- triclinic CaBr₄ (space group P-1): Boltzmann equation in r²SCAN share of the lattice thermal conductivity that is tunnelling between modes at 300 K by the Boltzmann equation in r2SCAN 19.74 %, ratio of the best direction's lattice thermal conductivity to the worst's at 300 K by the Boltzmann equation in r2SCAN 1.97, lattice thermal conductivity in its worst direction at 300 K by the Boltzmann equation in r2SCAN 0.51 W/(m K), mean width of the phonons, as a share of their frequency, at 300 K by the Boltzmann equation in r2SCAN 5.05 %, mean lattice thermal conductivity in r2SCAN at 300 K 0.70 W/(m K)
- tetragonal WNiSr₂O₆ (101): r²SCAN+U surface energy 1.21 J/m²